DFT-r2SCAN predicts that BaAsTeO6 in P312, no. 149 (remark: has imaginary modes; may be too low, without LO-TO splitting) has a phonon cutoff frequency of 664 cm⁻¹.
DFT-r2SCAN gives NaBa3SbO6 in R-3c, no. 167 (at 300 kelvin) a frequency at 50% cumulative lattice thermal conductivity for 100 nm grains of 60 cm⁻¹ and a frequency at 90% cumulative lattice thermal conductivity for 100 nm grains of 195 cm⁻¹.
DFT-r2SCAN predicts that BaI2·2H2O in C2/c has a specific heat at constant volume at 298 K of 0.350 J/g·K.
r²SCAN+U and HSE06 gives CaFe2Sb2(PO4)6 in R-3 a maximum polar-mode LO frequency ω_LO of 1300 cm⁻¹.
r²SCAN + SOC gives Cu3PO4 in P-43m, no. 215 (remark: The undoped crystal's own electrons and holes change the coefficient by 10 μV/K or more up to 10²¹ per cm³ at 300 K, up to 10²¹ at 600 K and up to 10²¹ at 900 K, and the second set's often at heavier doping and lower temperature too. Those values, of which some even have their sign reversed, hang on the overlap, and on giving electrons and holes the same relaxation time. r2SCAN can close a real gap. HSE06 gives these bands a gap of 1.15 eV) an undoped electrical conductivity over relaxation time at 300 K of 23 ×10¹⁸ per Ω m s, an undoped electrical conductivity over relaxation time at 600 K of 27 ×10¹⁸ per Ω m s and an undoped electrical conductivity over relaxation time at 900 K of 32 ×10¹⁸ per Ω m s.
DFT-r2SCAN gives AlCrSe3 in Pnma an average Al vibrational frequency ω_av of 317 cm⁻¹, an average Cr vibrational frequency ω_av of 219 cm⁻¹ and an average Se vibrational frequency ω_av of 153 cm⁻¹.
r²SCAN and r²SCAN+rVV10 gives BaCaMgSbP in Cmc2_1, no. 36 a refractive index for polarisation parallel to the a-axis of 2.858, a n (E ∥ b) of 2.867 and a refractive index for light polarized along the c axis of 2.890.
r²SCAN + SOC predicts that mobile electrons in InGaO3 (indium gallium oxide) in R-3, no. 148 has a thermopower at 300 K for a doping level of 1e+18 cm⁻³ of -298 μV/K, a thermopower at 300 K for a doping level of 1e+19 cm⁻³ of -124 μV/K and a thermopower at 300 K for a doping level of 1e+20 cm⁻³ of -32 μV/K.
DFT-r2SCAN gives Heusler Pd2ZrAl a dω_max/dP of 3.2 cm-1/GPa, a Grüneisen parameter of the highest-frequency mode of 2.11, a γ_min for phonon modes with ω ≥ 50 cm-1 of 2.11 and a bulk modulus B of 162 GPa.
DFT-r2SCAN predicts that Y2ZnTiO6 (yttrium zinc titanium oxide) in R3, no. 146 (at 600 kelvin) has a lattice thermal conductivity κ_L of an individual 100 nm crystallite along the a axis of 2.5 W/m-K, a κ_L ∥ b (within one 100 nm grain) of 2.5 W/m-K and a c-axis κ_ph within one 100 nm crystallite of 2.1 W/m-K.
DFT-r2SCAN gives Sr3Al4O9 in P-1 (at 600 K) an upper cut-off frequency enclosing 50% of the integrated spectral thermal conductivity κ(ω) of 48 cm⁻¹ and an upper cut-off frequency enclosing 90% of the integrated spectral thermal conductivity κ(ω) of 256 cm⁻¹.
DFT-r2SCAN predicts that RbTaWO6 (rubidium tantalum tungsten oxide) in Ima2, no. 46 (at 300 kelvin) has a third-order force as a percentage of the second-order force for classical thermal displacements of 15, a percentage share of four-phonon interactions in the scattering of heat-conducting phonons of 16 and a coherences' conductivity κ_C as a percentage of total lattice thermal conductivity of 26.